DFT results

PBE0-D3(BJ)//ωB97X-D3(BJ) predicts that the gas-phase dissociative ionization e⁻ + BCl2(acac) → BCl2⁺ + acac + 2 e⁻ (acac: acetylacetonato) (remark: not checked against measurements) has a thermochemical threshold energy at 0 K of 13.08 eV.
PBE0-D3(BJ)//ωB97X-D3(BJ) gives the gas-phase dissociative ionization e⁻ + ZnEtPh → ZnPh⁺ + C2H5 + 2 e⁻ (remark: not checked against measurements) a thermochemical threshold energy at 0 K of 9.84 eV.
B2GP-PLYP-D3(BJ)//ωB97X-D3(BJ) gives the appearance of F⁺ from gaseous MoFCl5 under electron impact (co-products: MoCl5 + 2 e⁻) (remark: not checked against measurements) a thermochemical threshold energy at 0 K of 20.36 eV.
B2GP-PLYP-D3(BJ)//ωB97X-D3(BJ) predicts that the gas-phase dissociative ionization e⁻ + SnMe2F → SnMe2⁺ + F + 2 e⁻ (remark: not checked against measurements) has a thermochemical threshold energy at 0 K of 11.64 eV.